First-principles data

Q: What does DFT-r2SCAN give for Hf3CoIn [P21/m]?
A: The volume-normalised absorption cross-section of a small spherical particle in water over 400–700 nm is 13 μm²/μm³ and the volume-normalised absorption cross-section of a small spherical particle in water over 700–1350 nm is 5.2 μm²/μm³.

Task: estimate the DFT-r2SCAN result for cubic HfCoRhAl [F-43m].
Answer: modulus of rigidity (G) 90.1 GPa, E-modulus 232 GPa, Poisson coefficient 0.29, mass density 10.4 g/cc, bulk modulus under hydrostatic loading 183 GPa and universal anisotropy index A^U 0.17

Task: estimate the r2SCAN+rVV10 result for monoclinic C4H7LiO2 [P21/c].
Answer: electric field gradient Vzz at Li 0.074 ×10²¹ V/m², asymmetry parameter η of the Li EFG tensor 0.45, abs(CQ) for Li 0.072 MHz and highest-frequency Li NQR line 0.037 MHz

Q: What does DFT-r2SCAN give for tetragonal Sr2Pd5Cu2Sb [P4/mbm]?
A: The mean Bader basin volume V_Bader of Sr is 16.6 Å^3, the mean Bader basin volume V_Bader of Pd is 20.1 Å^3, the mean Bader basin volume V_Bader of Cu is 13.1 Å^3 and the mean Bader basin volume V_Bader of Sb is 23.1 Å^3.

Q: What does DFT-r2SCAN give for cubic WFe4Rh [F-43m]?
A: The imaginary part of the dielectric constant due to interband transitions at 0.5 eV is 115, the imaginary part of the dielectric constant due to interband transitions at 0.75 eV is 82, the imaginary part of the dielectric constant due to interband transitions at 1 eV is 52, the imaginary part of the dielectric constant due to interband transitions at 1.25 eV is 40, the imaginary part of the dielectric constant due to interband transitions at 1.5 eV is 36 and the imaginary part of the dielectric constant due to interband transitions at 2 eV is 37.

Q: What does DFT-r2SCAN give for tetragonal Rh2Pt6Zn [P42/mnm]?
A: The Rh-4d N(EF) per eV per Rh atom is 1.68, the Pt-5d N(EF) per eV per Pt atom is 0.86 and the Zn-3d N(EF) per eV per Zn atom is 0.016.

Task: estimate the DFT-r2SCAN result for monoclinic In3Ga7Sn2 [P2/m].
Answer: N(EF) 0.43 per eV per atom

Task: estimate the DFT-r2SCAN result for ScZrZn2 [P4/mmm].
Answer: bulk modulus K 96 GPa

Task: estimate the r2SCAN+U result for monoclinic Y2MnPdO6 [P21/c].
Answer: Y 4d PDOS per atom integrated over occupied states 1.2, DOS-weighted average of E − E_VBM over occupied Y 4d states -4.37 eV, Mn 3d PDOS per atom integrated over occupied states 4.8, DOS-weighted average of E − E_VBM over occupied Mn 3d states -4.89 eV, Pd 4d PDOS per atom integrated over occupied states 8.4 and DOS-weighted average of E − E_VBM over occupied Pd 4d states -3.33 eV

Task: estimate the r2SCAN+U result for UNb2O7 [Cmcm].
Answer: theoretical fundamental gap including spin–orbit effects 0.00 eV

Q: What does DFT-r2SCAN give for tetragonal LaCu2GeP [P4/nmm]?
A: The electric field gradient Vzz at La is 4.30 ×10²¹ V/m², the asymmetry parameter η of the La EFG tensor is 0.00, the abs(CQ) for La is 21.4 MHz, the highest-frequency La NQR line is 4.59 MHz, the electric field gradient Vzz at Ge is -14.3 ×10²¹ V/m² and the asymmetry parameter η of the Ge EFG tensor is 0.00.

Task: estimate the DFT-HSE06 result for monoclinic SrCuVTe3 [P21/m].
Answer: theoretical Eg 0.46 eV